Simulation summary

orthorhombic Y2Sc3In4 (No. 62) by r2SCAN => mean atoms-in-molecules (AIM) basin volume for Y 18.7 Å^3, mean atoms-in-molecules (AIM) basin volume for Sc 13.6 Å^3, mean atoms-in-molecules (AIM) basin volume for In 37.9 Å^3
MoRu2 (C2/m) by r2SCAN => mean atoms-in-molecules (AIM) basin volume for Mo 13.3 Å^3, mean atoms-in-molecules (AIM) basin volume for Ru 14.7 Å^3